Simulation summary

Within ωB97M-V/SMD//B3LYP-D4, rupture of the Si–N bond between Si(NH2)2 and NH in ring Si(NH2)2NH(SiH2NH)3 (cluster model of silicon nitride) by H2O in water (in neat water with 3 additional explicit waters, associative route) (remark: this method missed its lab check) is found to have a ΔE(IM3, adduct) relative to separated reactants of -38.1 kJ mol⁻¹, an electronic energy ΔE of transition state 4 (Si–N bond rupture) referenced to the free reactants of -31.9 kJ mol⁻¹ and a relative electronic energy of the product complex (separated reactants set to zero) of -92.0 kJ mol⁻¹.